formula & space group & functional & result \\
\hline
Rh$_{3}$PtGa & C2/c, monoclinic & DFT-r2SCAN & bare Drude plasma energy 2.99 eV; minimum Drude plasma frequency over polarization directions 2.71 eV; negative of the ratio of the real to the imaginary part of the permittivity at 633 nm 0.55; total solar absorptance of an opaque surface 28 %; T$_{lum}$ (film thickness 10 nm) 14 %; width of the hyperbolic frequency range 0.00 eV \\
BaCu$_{2}$CrS$_{4}$ & I222, orthorhombic & DFT-r2SCAN & net magnetization 0.00 μ_B/atom \\